First-principles data

Within DFT (r2SCAN), In2AlGaP3As (space group Cm, no. 8) ((010) plane strained biaxially by -0.5%) is found to have a lowest ω_opt(Γ) (< 0 if imaginary) of 67.02 cm⁻¹, an average high-frequency dielectric constant of 9.340 and a long-wavelength refractive index n_∞ averaged over polarisation directions of 3.056.

Ga5P2AsSb2 (space group I-4m2, no. 119) was studied in hybrid DFT (HSE06), where its enthalpy of formation equals -0.3 eV per atom.

Within DFT (r2SCAN), CuInSiTe4 (space group I-4, no. 82) is found to have a hole effective mass (harmonic mean over directions) of 0.283 m0.

Within DFT-PBEsol, K2PdF3Cl (space group Amm2, no. 38) is found to have a Hill shear modulus of 11.07 GPa, a Young's modulus (Voigt–Reuss–Hill average) of 28.18 GPa, a Poisson's ratio (Hill) of 0.273, a polycrystalline longitudinal elastic wave velocity v_l of 3.261 km/s and a polycrystalline transverse sound velocity of 1.821 km/s.

CdGaSbSe (space group R3m, no. 160) was studied in HLE17, where its theoretical band gap equals 0.4 eV.

Within DFT (r2SCAN), SrMgSe2 (space group R-3m, no. 166) is found to have a hole effective mass (harmonic mean over directions) of 0.415 m0.

Within DFT (r2SCAN), CuCdAlS3 (space group Cm, no. 8) ((001) plane strained biaxially by +2%) is found to have a ΔE vs. the undeformed cell of 4.878 meV atom⁻¹ and an average of the two in-plane principal stresses (tension taken as positive) of 1.888 GPa.

Within HSE06+D3(BJ), Ti2Sn3S7Se3 (space group P3m1, no. 156) is found to have an atomic volume of 21 Å³/atom.

CaClI (space group C2/m, no. 12) (uniaxially strained by +3% along [001]) was studied in rVV10, where its ΔE vs. the undeformed cell equals 2.867 meV atom⁻¹ and its σ (uniaxial, tension positive) equals 0.904 GPa.

Hf3TaTi6Ir2 (space group R3m) was studied in DFT (r2SCAN), where its DOS near E_F (about ±0.4 eV) equals 1.091 states/eV per atom, its highest Gamma-point phonon wavenumber of the calculated cell equals 374.8 cm⁻¹ and its mixing energy relative to Ta2Ti3Ir and Hf2Ti3Ir in the R-3m structure equals 1.354 meV atom⁻¹.

Within vdW-DF-C09, CuAl2-type In2Cu is found to have a theoretical band gap of 0.0 eV.

Zr2PdCu3In2 (space group P-4m2, no. 115) was studied in MACE-MPA-0 (machine-learned potential), where its enthalpy of formation equals -0.4 eV per atom.